First-principles data

tetragonal Cs2NaSbF6 (space group No. 129)
functional: HSE
calculated band gap: 6.09 eV

La4Cr2O4I9 (space group C2/m)
functional: r2SCAN+U
calculated band gap: 0.17 eV